Calculated properties

amorphous Ga-Zn mixed oxide with a molar Ga-to-Zn ratio of 1:2, O atom (bonded to 4 Zn; 3.13 Å from the defect) at an O vacancy holding one H (charge +1; as H on metal; the missing O was bonded to 2 Ga and 1 Zn; nearest metals Ga at 1.8 Å, Zn at 1.9 Å, Zn at 2.5 Å, Ga at 3.2 Å and Zn at 3.6 Å); r²SCAN (remark: not checked against measurements; a learned potential made the glass; includes a lasting rearrangement of the glass; without the cell's charged background, about 0.2 eV higher per unit of positive charge; with the core hole its sign may differ); initial-state O 1s core-level binding energy shift relative to the O average in the defect-free film: 0.28 eV; change in the atom's initial-state O 1s binding energy on introducing the defect: 0.19 eV
gas-phase dissociative electron attachment e⁻ + Hf(NMe2)(OMe) → Hf(NMe2) + OCH3⁻; PBE0-D3(BJ)//ωB97X-D3(BJ) (remark: not checked against measurements); thermochemical threshold at 0 K: 3.58 eV
YAG (Y$_{3}$Al$_{5}$O$_{12}$), O-site N (N$_\text{O}$); DD-RSH-CAM (remark: a further charge may be stable; the carriers may be the host's own; a charge may not be stable; this method missed its lab check); highest thermodynamically stable charge state: 5 e
dissociative ionization of gas-phase HCN by electron impact to give CN⁺ + H + 2e⁻, parent molecule: hydrogen cyanide; r2SCAN-D4//ωB97X-D3(BJ); thermochemical threshold at 0 K: 19.21 eV